{"formula": "MnFe₃PtPd(110) surface", "sg": "Pmm2", "case": "slab thickness = 6.4 Å", "xc": "PBEsol", "net spin moment [μB per atom]": 2.1}
{"formula": "CoAsO4", "sg": "Pnc2", "case": "neutral Co vacancy, 48-atom cell", "xc": "r2SCAN", "average displacement of first-nearest-neighbor atoms away from the defect site [Å]": 0.040, "largest host-atom relaxation distance [Å]": 0.165}